Relaxed structures from a DFT study of these cases:
- bis(ethylcyclopentadienyl)manganese adsorbed on amorphous SiO2 with 4.1 OH per nm²
- the reaction O-H* + Mn(EtCp)2 → O-Mn(EtCp)* + EtCpH (Mn(EtCp)2 = bis(ethylcyclopentadienyl)manganese) on amorphous SiO2 with 4.1 OH per nm²

They can include metastable forms and reference structures, such as a clean host or a free molecule. Learned potentials proposed many of the starting structures, and made any amorphous part.

A slab (C7H20MnO60Si29, net moment 5 μB), relaxed in r2SCAN+rVV10 with the first 34 atoms held:
117
Lattice="12.0481 0 0 -0.1842 12.0409 0 0 0 32.5" pbc="T T F"
H 6.495 8.504 6
H 1.397 2.37 6.221
H 5.891 4.253 6.189
H 11.44 11.547 6.236
O 0.269 11.59 6.618
O 0.771 2.226 6.933
O 8.161 3.645 7.092
H 10.634 4.226 7.212
Si 6.606 3.958 7.436
Si 6.571 8.685 7.449
Si 0.771 0.764 7.654
O 7.192 10.182 7.744
H 2.94 4.14 7.884
Si 9.444 3.98 8.027
O 5.941 2.668 8.148
O 7.549 7.546 8.092
O 5.076 8.57 8.086
O 2.237 0.405 8.21
O 6.488 5.182 8.481
O 9.145 0.083 8.704
O 11.695 0.874 8.784
O 9.067 5.368 8.81
O 3.884 10.753 8.875
O 9.703 2.679 8.951
Si 7.654 6.183 8.968
Si 7.948 10.878 9
Si 3.326 0.06 9.346
Si 10.2 1.178 9.301
Si 4.285 9.267 9.312
O 8.806 9.659 9.647
O 2.968 8.441 9.835
O 6.863 11.426 10.101
O 5.329 9.28 10.562
O 2.308 11.819 10.685
Si 3.026 4.282 9.325
O 3.021 5.879 9.455
O 4.472 1.162 9.66
Si 5.371 2.509 9.667
O 4.395 3.745 9.993
O 1.82 3.55 10.126
O 7.333 6.415 10.541
Si 2.854 7.014 10.557
O 6.544 2.608 10.794
O 10.357 1.098 10.9
O 1.401 6.782 11.244
Si 9.169 9.482 11.222
O 11.749 3.276 11.537
O 10.634 10.045 11.527
Si 1.318 3.285 11.646
O 4.127 7.026 11.576
O 9.025 7.959 11.69
Si 7.088 11.501 11.712
O 9.053 3.184 11.762
Si 10.465 2.371 11.904
Si 4.975 8.385 11.91
O 7.981 0.857 12.042
Si 7.625 2.432 11.992
Si 7.699 7.068 11.974
Si 1.985 0.261 12.135
O 8.104 10.322 12.103
O 1.953 1.894 12.219
O 0.303 11.786 12.359
O 6.411 7.945 12.5
O 1.76 4.554 12.59
Si 1.18 6.078 12.689
O 5.822 11.4 12.728
Si 11.395 10.592 12.837
O 4.021 9.233 12.9
O 8.062 6.039 13.157
O 11.716 6.028 13.277
O 2.706 11.561 13.256
O 10.734 1.84 13.394
O 0.179 9.315 13.379
O 7.12 2.782 13.489
O 1.919 7.136 13.697
O 10.377 11.245 13.939
Si 3.333 10.243 13.968
H 7.224 9.566 14.338
Si 1.093 8.4 14.354
Si 5.887 11.379 14.381
Si 10.314 0.731 14.49
Si 8.399 6.512 14.7
O 8.771 1.035 14.836
O 8.257 8.084 14.833
O 7.12 10.408 14.832
Si 7.41 1.932 14.868
Si 11.446 6.187 14.898
O 2.248 9.419 14.871
O 4.5 10.774 14.94
O 6.247 0.804 15.002
O 9.88 6.012 15.142
O 0.045 7.644 15.359
O 0.12 4.996 15.733
O 7.414 5.64 15.696
H 6.486 5.884 15.658
O 11.27 0.865 15.791
H 7.446 3.885 15.978
O 7.395 2.92 16.123
H 1.003 5.156 16.068
H 11.355 1.739 16.18
Mn 8.704 9.431 16.168
H 8.783 0.74 17.467
H 10.712 11.087 17.548
H 7.171 0.086 17.678
C 9.928 10.389 17.805
H 10.99 8.422 17.881
C 10.077 8.985 18.008
C 8.182 0.082 18.098
C 8.569 10.739 18.067
C 8.817 8.463 18.374
C 7.888 9.537 18.399
H 8.592 7.423 18.559
H 6.837 9.463 18.645
C 8.136 0.653 19.518
H 7.727 1.665 19.512
H 9.137 0.688 19.952
H 7.514 0.034 20.166

A slab (C14H30MnO60Si29, net moment 1 μB), relaxed in r2SCAN+rVV10 with the first 34 atoms held:
134
Lattice="12.0481 0 0 -0.1842 12.0409 0 0 0 32.5" pbc="T T F"
H 6.495 8.504 6
H 1.397 2.37 6.221
H 5.891 4.253 6.189
H 11.44 11.547 6.236
O 0.269 11.591 6.618
O 0.771 2.226 6.933
O 8.161 3.645 7.092
H 10.633 4.226 7.212
Si 6.606 3.958 7.436
Si 6.571 8.685 7.449
Si 0.771 0.764 7.654
O 7.192 10.182 7.744
H 2.94 4.14 7.884
Si 9.444 3.98 8.027
O 5.941 2.668 8.148
O 7.549 7.546 8.092
O 5.076 8.57 8.086
O 2.237 0.405 8.21
O 6.488 5.182 8.481
O 9.145 0.083 8.704
O 11.695 0.874 8.784
O 9.067 5.368 8.81
O 3.884 10.753 8.875
O 9.703 2.679 8.951
Si 7.654 6.183 8.968
Si 7.948 10.878 9.001
Si 3.326 0.06 9.347
Si 10.2 1.178 9.301
Si 4.285 9.267 9.312
O 8.806 9.659 9.647
O 2.968 8.441 9.835
O 6.863 11.426 10.101
O 5.329 9.28 10.562
O 2.308 11.819 10.685
Si 3.012 4.289 9.328
O 2.997 5.884 9.469
O 4.471 1.165 9.661
Si 5.366 2.516 9.671
O 4.383 3.748 9.988
O 1.803 3.569 10.136
O 7.315 6.416 10.535
Si 2.843 7.022 10.571
O 6.523 2.626 10.818
O 10.351 1.095 10.902
Si 9.196 9.468 11.215
O 1.393 6.813 11.271
O 11.723 3.281 11.54
O 10.685 9.981 11.502
O 4.126 7.029 11.578
Si 1.291 3.306 11.653
O 8.997 7.953 11.71
Si 7.109 11.487 11.707
O 9.04 3.181 11.776
Si 10.45 2.364 11.912
Si 4.958 8.4 11.909
O 7.968 0.86 12.026
Si 7.61 2.431 12.012
Si 7.651 7.08 11.963
Si 2.005 0.279 12.14
O 8.178 10.356 12.102
O 1.939 1.913 12.212
O 0.332 11.774 12.367
O 6.403 7.994 12.489
O 1.692 4.584 12.602
Si 1.165 6.125 12.726
O 5.87 11.328 12.737
Si 11.431 10.561 12.812
O 3.971 9.256 12.854
O 7.929 6.046 13.168
O 11.701 6.139 13.329
O 2.756 11.617 13.268
O 10.731 1.834 13.403
O 0.238 9.303 13.362
O 7.144 2.741 13.532
O 1.959 7.157 13.714
O 10.378 11.211 13.879
Si 3.363 10.273 13.957
H 3.589 3.352 14.401
Si 1.17 8.438 14.373
Si 5.952 11.277 14.389
Si 10.336 0.687 14.475
H 8.02 10.445 14.616
Si 8.223 6.466 14.725
O 9.687 7.197 14.744
O 8.767 0.891 14.793
Si 11.173 6.597 14.819
Si 7.425 1.827 14.877
O 2.285 9.482 14.888
O 7.113 10.246 14.879
O 4.559 10.693 14.941
O 6.244 0.725 14.973
H 7.007 8.338 15.132
C 2.942 3.096 15.227
H 1.667 4.919 15.433
O 7.085 7.398 15.359
O 0.141 7.733 15.417
O 8.337 5.122 15.636
O 11.238 0.844 15.8
H 3.718 1.11 15.847
C 1.903 3.917 15.768
H 11.766 4.63 15.79
O 11.066 5.295 15.797
H 11.929 1.514 15.864
H 9.254 4.945 15.913
C 2.987 1.895 15.978
H 3.712 6.789 15.983
H 7.611 3.683 16.057
O 7.407 2.735 16.186
H 5.704 4.954 16.494
C 1.311 3.194 16.873
C 1.999 1.936 16.993
C 3.508 6.839 17.057
Mn 3.281 3.643 17.224
H 2.427 6.977 17.17
H 3.942 8.967 17.18
C 5.053 4.755 17.332
H 2.886 11.373 17.302
H 0.514 3.529 17.525
H 5.326 7.922 17.525
H 0.827 0.329 17.742
C 3.917 5.548 17.695
C 4.249 8.036 17.659
C 1.73 0.882 18.026
H 5.902 2.89 18.199
C 2.699 11.945 18.213
C 5.171 3.682 18.253
H 3.804 0.431 18.471
H 4.048 8.118 18.729
C 3.343 4.935 18.857
H 1.493 1.374 18.974
H 2.476 11.232 19.008
C 4.119 3.791 19.19
H 2.468 5.286 19.387
H 3.914 3.097 19.993
